Simulation summary

Task: estimate the r²SCAN result for As substituting for Sn in ScSnO2 (R-3m) (1 in 7).
Answer: substitutional energy 0.82 eV

Task: estimate the r2SCAN+SOC result for Au3Ca2Sr(110) (P4/mmm) (film thickness 10.3 Å).
Answer: E_vac − EF 2.69 eV

Task: estimate the PBEsol result for Sn2SrTe3 (Pmc2_1).
Answer: formation energy per atom -0.70 eV atom⁻¹

Q: What does optB88-vdW give for the (110) surface of Sr2PtH6 (Cmce) (10.3 Å film)?
A: The VBM depth below vacuum is 3.85 eV.

Task: estimate the r²SCAN result for Mo2WGe6(100) (Fmmm) (film thickness 7.0 Å).
Answer: nearest-neighbor distance averaged over all atoms 2.569 Å, slab thickness between the outermost nuclei 4.886 Å and min. internuclear distance 2.544 Å

Q: What does r²SCAN give for gallium on the germanium site (Ga(Ge)) in lanthanum monogermanide (Pnma) (Ga doping level: 6.25%)?
A: The DOS near EF (about ±0.4 eV) is 0.743 states/eV per atom.

Q: What does r²SCAN give for a (100) surface slab of Bi3Pd2Sr2 (ca. 11 Å thick, in the ordered crystal's own setting, outermost Bi sites occupied by P) (remark: doubtful)?
A: The E_vac − EF is 2.89 eV.

Task: estimate the r²SCAN result for WLa2N4 (Fddd).
Answer: average volume per atom 17.1 Å³/atom

Q: What does r²SCAN give for lead on the palladium site (Pb(Pd)) in cubic palladium diselenide (Pb doping level: 25%)?
A: The lattice parameter a is 6.460 Å, the mean dopant–neighbour distance over the 6 closest atoms is 3.040 Å and the atomic volume change ΔΩ/Ω0 is 11.15 %.

Q: What does optPBE-vdW give for ScSbTe(010) (Pnma) (film thickness 6.1 Å)?
A: The surface formation energy is 0.79 J/m2.

Task: estimate the r²SCAN result for Al2Cu4Ni (Cm).
Answer: calculated bandgap energy 0.00 eV

Q: What does PBEsol give for ordered In0.25Ga0.75As0.25Sb0.75(010) (Cm) (film thickness 5.5 Å)?
A: The calculated bandgap energy is 0.00 eV.